DFT results

ordered Sr0.5Ca0.5SnO3 in P4/mmm, No. 123 | HSE06 (remark: doubtful: two programs disagree under PBEsol) | calculated band gap 3.36 eV
In1 Ni6 Sb1 in P4/mmm, No. 123 | PET-OMat-S (machine-learned potential) | second-order elastic constant C44 91.60 GPa | Poisson's ratio ν_H in the Hill approximation 0.309 | v_L (polycrystal) 5.294 km/s | S-wave velocity of the polycrystalline material 2.782 km/s | Θ_D (elastic) 394.9 K
C2H5F6N2Bi in P2_1/c, No. 14 | PBEsol+D3(BJ) | calculated E_g (direct) 3.083 eV
La1 O3 Y1 in R-3, No. 148, -0.75% biaxial strain in the (11-20) plane | HSE06 | conduction-band effective mass 0.56 m0